Computed values

Formula	Case	Theory	Remark	Result
the reaction NH3* + O* → NH2* + OH* on Ir(111) precovered with 9.7 O per nm²	1.03 nm² cell	rev-vdW-DF2	the layer rearranges into a higher form than its reference, and a lower one may exist; the search may have missed a lower arrangement of the layer	N–H distance in the transition state, breaking bond 1.36 Å; H-O bond length in the transition state (forming bond) 1.15 Å; ν‡ (magnitude of the imaginary frequency, fixed slab) 773 cm^-1; net Bader charge of the adsorbate at the transition state -0.51 e; zero-point energy correction to the forward activation energy -0.17 eV
the reaction CNH* → CN* + H* on Al-terminated NiAl(100)	-	rev-vdW-DF2	-	N–H distance in the transition state, breaking bond 1.55 Å; ν‡ (magnitude of the imaginary frequency, fixed slab) 1066 cm^-1; net Bader charge of the adsorbate at the transition state -2.16 e; zero-point energy correction to the forward activation energy -0.19 eV
N₂H₄* → NH₂NH* + H* on Ru(0001) precovered with 5.9 Cl/nm²	1.02 nm² surface supercell	rev-vdW-DF2	-	N–H distance in the transition state, breaking bond 1.52 Å; ν‡ (magnitude of the imaginary frequency, fixed slab) 1205 cm^-1; net Bader charge of the adsorbate at the transition state -0.11 e; zero-point energy correction to the forward activation energy -0.26 eV
the reaction Ta(NH3)(Cp)* → Ta(NH2)(Cp)* + H* on N-terminated ε-TaN(10-11)	-	rev-vdW-DF2	the barrier may be far too high, as the path may not begin at the reactant's lowest pose	N–H distance in the transition state, breaking bond 1.42 Å; ν‡ (magnitude of the imaginary frequency, fixed slab) 1132 cm^-1; net Bader charge of the adsorbate at the transition state 0.35 e; zero-point energy correction to the forward activation energy -0.15 eV